According to LDA, Sc2GaAlN4 [I-4, No. 82] has a calculated smallest direct gap of 2.778 eV.
At the GGA-PBEsol level, TlMgScCl6 [P312, No. 149] shows a volume of 28.0 Å³/atom.
At the GGA-PBEsol level, ordered AlAs0.5P0.5 [R3m, No. 160] shows a hole mass (harmonic mean over directions) of 0.309 m_e, a shear modulus (Hill average) of 42.53 GPa, a Young's modulus (Hill average) of 108.2 GPa, an elastic constant C11 of 144.3 GPa and an elastic constant C12 of 51.17 GPa.
According to GGA-PBEsol, WRh4Al3 [P4/mmm, No. 123] has a formation energy of -0.83 eV/atom.
At the PBEsol+DMFT level, NiTeSe [P3m1, No. 156] (on the lattice of PdTeSe) shows a largest lasting moment of a d shell in the paramagnet of 0.080 μB, a largest instantaneous moment of a d shell of 1.047 μB and a mass enhancement of the quasiparticles of 1.179.
According to r²SCAN, Ba5AsP7 [Cm, No. 8] (remark: without LO-TO splitting) has a highest zone-center phonon frequency of 423 cm-1.
At the HSE level, K2CoO2F [P-3m1, No. 164] (remark: doubtful) shows a hole mass (harmonic mean over directions) of 3.466 m_e.
According to r²SCAN, ZnZrBi [P4/nmm] has a lattice constant a of 4.395 Å, a lattice constant c of 7.066 Å, a density of 8.894 g/cm³, a mean distance to the nearest neighbour of 2.892 Å and a mean distance from Zn to its 9 nearest neighbours of 3.016 Å.
At the r²SCAN level, ScAgSSe [R3m, No. 160] (remark: without LO-TO splitting) shows a highest zone-center phonon frequency of 345 cm-1.
According to TPSSh, OsHBr6 [C2/m, No. 12] (at 4 GPa) has a largest spin moment on one atom of 1.735 μB.
According to HSE, HfW2NbSi4 [Pm] has a calculated band gap of 0.00 eV.
At the GGA-PBEsol level, rock-salt lead(II) selenide [Fm-3m, No. 225] (+4.5% shear strain between [110] and [001]) shows an energy relative to the unstrained cell of 2.912 meV/atom and a shear stress of 0.719 GPa.
According to PET-OMAD-S (machine-learned potential), Nb3GaC2 [P63/mmc, No. 194] has a lowest optical phonon at the zone centre (negative if imaginary) of 63.00 cm⁻¹.
At the SevenNet-l3i5 (machine-learned potential) level, β-YDS [C2/m, No. 12] shows a formation energy of -3.22 eV/atom.
According to r²SCAN, LiSmS2 [R-3m, No. 166] (+2.25% shear strain between [0001] and [11-20]) has a calculated band gap of 0.00 eV.
According to GGA-PBEsol, InRhTe2 [R-3m, No. 166] has an elastic constant C13 of 32.60 GPa, an elastic constant C33 of 62.39 GPa, an elastic constant C44 of 0.93 GPa, a Drude plasma energy (mean over directions) of 3.922 eV, a Drude plasma energy (in the basal plane) of 4.671 eV and a Drude plasma energy (along c) of 1.588 eV.